Computed values

* As2FeZr6 (P-62m): vdW-DF-cx volume 19 Å³ per atom
* Si2Te2TiZr (P4mm): DFT-PBEsol volume 20 Å³ per atom
* O4WZr (I41/amd): DFT-PBEsol volume 10 Å³ per atom
* Br3ClMoO (P1): r²SCAN+rVV10 volume 25 Å³ per atom